First-principles data

r2SCAN predicts that ZrTi2Pd4As4 in Pm has a mean net atomic charge of Zr from Bader analysis of 1.68 e, a mean net atomic charge of Ti from Bader analysis of 1.48 e, a mean net atomic charge of Pd from Bader analysis of -0.42 e and a mean net atomic charge of As from Bader analysis of -0.74 e. r2SCAN predicts that CoNi2Ga3 in P4/mmm has a shear modulus of 65.5 GPa, an E of 175 GPa, a Poisson's coefficient ν of 0.33, a density of 8.98 g/cc, a K of 176 GPa and an elastic anisotropy (universal index) of 1.9. r2SCAN predicts that CoGaGe2 in Cmcm has a bare conduction-electron plasma energy Ep of 3.54 eV, a lowest bare plasma energy over all polarisations of 2.77 eV, a first (lowest) plasmon energy of 18.11 eV, a solar energy absorption of an opaque layer of 43 %, a T_lum (film thickness 10 nm) of 15 % and a spectral extent of optical hyperbolicity of 0.00 eV. r2SCAN predicts that Mg3NiGa3 in C2/m has a λ at the reflectance dip of 540 nm and a R at the reflectance dip of 52 %. r2SCAN predicts that Hf2TiNi4As4 in Pm has a worst-axis ρ0λ of 136 ×10⁻¹⁶ Ω m². r²SCAN shifted to the HSE06 gap gives NaAuUS3 in Cmcm a zero-frequency electronic refractive index of 2.38, an ion-clamped dielectric constant of 5.64, a real refractive index (589 nm) of 2.52, a long-wavelength birefringence of 0.372, a birefringence (λ = 589 nm) of 0.485 and an absorption threshold for vertical transitions at α = 1 μm⁻¹ of 2.53 eV. r2SCAN gives YScCF2 in P3m1 a mean net atomic charge of Y from Bader analysis of 2.00 e, a mean net atomic charge of Sc from Bader analysis of 1.92 e, a mean net atomic charge of C from Bader analysis of -2.22 e and a mean net atomic charge of F from Bader analysis of -0.85 e. r²SCAN+rVV10 predicts that Rb4RhTeCl12 in P4/mmm has a minimum rhodium–chlorine bond distance d_min of 2.33 Å, a minimum tellurium–chlorine bond distance d_min of 2.51 Å and a minimum rubidium–chlorine bond distance d_min of 3.46 Å. r2SCAN predicts that La2(CN2)NBr in Cmmm has a formation energy per atom of -1.52 eV per atom. r2SCAN predicts that K2C2 in I41/acd has a convex hull distance ΔE_hull of 164 meV/atom, a cohesive energy of 4.10 eV per atom and a density of 1.61 g/cc. Experimentally, it has a density of 1.62 g/cm³ (X-ray). r²SCAN shifted to the HSE06 gap gives K2Li14Pb3O14 in Immm a zero-frequency electronic refractive index of 1.84, an ion-clamped dielectric constant of 3.37, a real refractive index (589 nm) of 1.89, a long-wavelength birefringence of 0.033, a birefringence (λ = 589 nm) of 0.038 and a constringence of 21. r2SCAN predicts that Hf3Ir2PdAl3 in P-62m has a minimum palladium–aluminum bond distance d_min of 2.55 Å, a minimum iridium–aluminum bond distance d_min of 2.71 Å and a minimum hafnium–iridium bond distance d_min of 2.78 Å. r2SCAN predicts that Ba2Au4InSi3 in P-4m2 has an elastic stiffness C11 of 115 GPa, an elastic stiffness C12 of 53.8 GPa, an elastic stiffness C13 of 67.6 GPa, an elastic stiffness C33 of 115 GPa, an elastic stiffness C44 of 41.0 GPa and an elastic stiffness C66 of 29.9 GPa. r²SCAN+U gives LiCu(SO4)(OH) in P21/m an energy separation between the spin-up and spin-down valence band maxima of 0.04 eV and a CBM offset between the two spin channels of 3.03 eV. r2SCAN predicts that TiZn12 in I4/mmm has an elastic stiffness C11 of 198 GPa, an elastic stiffness C12 of 44.7 GPa, an elastic stiffness C13 of 69.9 GPa, an elastic stiffness C33 of 152 GPa, an elastic stiffness C44 of 63.7 GPa and an elastic stiffness C66 of 49.0 GPa. r²SCAN+rVV10 gives C12H15ClN2OS in P-1 an elastic stiffness C11 of 17.3 GPa, an elastic stiffness C12 of 5.8 GPa, an elastic stiffness C13 of 9.6 GPa, an elastic stiffness C22 of 19.2 GPa, an elastic stiffness C23 of 9.7 GPa and an elastic stiffness C33 of 28.1 GPa. r²SCAN+rVV10 gives RbLiBi2Se4 in Cmcm a centre of gravity of the occupied Se 4p states with respect to the top of the valence band of -1.82 eV. r²SCAN shifted to the HSE06 gap predicts that Ba7Rh(BO3)6 in R-3 has a zero-frequency electronic refractive index of 1.88, an ion-clamped dielectric constant of 3.52, a real refractive index (589 nm) of 2.25, a long-wavelength birefringence of 0.103, a birefringence (λ = 589 nm) of 0.843 and an absorption threshold for vertical transitions at α = 1 μm⁻¹ of 2.01 eV. r2SCAN predicts that LaAg2SnSi in I4mm has a formation energy per atom of -0.46 eV per atom. r2SCAN predicts that ZrAgAl2 in P4/mmm has a Zr 4d orbital occupancy per atom of 3.4, a centroid of the occupied Zr 4d PDOS (EF = 0) of -1.95 eV, an Ag 4d orbital occupancy per atom of 9.7, a centroid of the occupied Ag 4d PDOS (EF = 0) of -5.36 eV, an Al 3p orbital occupancy per atom of 2.2 and a centroid of the occupied Al 3p PDOS (EF = 0) of -3.10 eV. r2SCAN predicts that YNiGa3 in I-4m2 has an imaginary part of the interband dielectric function at 3 eV of 16 and an imaginary part of the interband dielectric function at 5 eV of 12. r2SCAN predicts that Sc7C2Bi3 in Cmmm has a PDOS(EF) of scandium 3d orbitals per eV per atom of Sc of 0.66, a PDOS(EF) of carbon 2p orbitals per eV per atom of C of 0.065, a PDOS(EF) of bismuth 6s orbitals per eV per atom of Bi of 0.022 and a PDOS(EF) of bismuth 6p orbitals per eV per atom of Bi of 0.084. r2SCAN gives Ca2Pd3Bi2 in C2/m a minimum palladium–bismuth bond distance d_min of 2.79 Å, a distance between nearest palladium atoms of 2.81 Å and a minimum calcium–palladium bond distance d_min of 3.08 Å. r2SCAN gives NaCr2AmO8 in I-4m2 a minimum chromium–oxygen bond distance d_min of 1.64 Å, a minimum americium–oxygen bond distance d_min of 2.38 Å and a minimum sodium–oxygen bond distance d_min of 2.40 Å. r2SCAN predicts that ZrNiPtZn in F-43m has a PDOS(EF) of zirconium 4d orbitals per eV per atom of Zr of 0.54, a PDOS(EF) of nickel 3d orbitals per eV per atom of Ni of 0.44, a PDOS(EF) of platinum 5d orbitals per eV per atom of Pt of 0.22 and a PDOS(EF) of zinc 3d orbitals per eV per atom of Zn of 0.007. r2SCAN gives Cu3Ag in I4/mmm a small-sphere absorption in water over the 400–700 nm range of 31 μm²/μm³ and a small-sphere absorption in water over the 700–1350 nm range of 0.71 μm²/μm³. r²SCAN + SOC gives NaMgGaF6 in P-31c a SOC-corrected r2SCAN band gap of 7.35 eV. r²SCAN+rVV10 predicts that CsSnI2Cl in Cm has a CBM effective mass of 0.20 m_e. r²SCAN+rVV10 predicts that NpO2(IO3)2 in P21/c has an effective mass mn* for electrons 3° away from the a axis of 10 m_e and an electron mass parallel to the b-axis of 18 m_e. r²SCAN+rVV10 gives Al2Te5 in C2/m an effective mass of holes in the b direction of 0.27 m_e, a hole effective mass at 4 degrees from the crystallographic c direction of 0.71 m_e and a hole effective mass at 4° from the normal to the bc plane of 1.4 m_e. r2SCAN gives Tl2MgMnO6 in R3 an absolute local spin moment on Mn including SOC of 2.49 μ_B. r2SCAN gives CaAg2Au4Sn in R-3m a g(EF) of 0.24 per eV per atom.